Calculated properties

a learned potential, at 300 K with vibrations, on a structure that the potential relaxed and DFT didn't run on Cu3SiS4 in #121 finished: MLIP atomic volume at room temperature with phonon contributions = 17.61 A^3/atom
phonons alone in PBEsol, with the spins held in order, at 300 K run on β-manganese monoboride finished: electron MFP for e-ph scattering ℓ_e-ph(300 K) = 5.9 nm, ρ_ph(300 K) = 24.83 micro-ohm cm [experiment: resistivity 57 μΩ cm (293 K)]
PBE0 run on yttrium scandate (YScO3) in #62 (remark: without LO-TO splitting) finished: highest phonon wavenumber at q = 0 (without LO–TO splitting) = 674 cm^-1
DFT (r2SCAN) run on Mn3Ni5 in Cmmm finished: largest atomic magnetic moment = 3.59 μ_B, net magnetization = 0.75 T, magnitude of the spin polarisation P at the Fermi energy = 52 %, energy gain of the FM state over the most stable alternative spin configuration = -23 meV per magnetic atom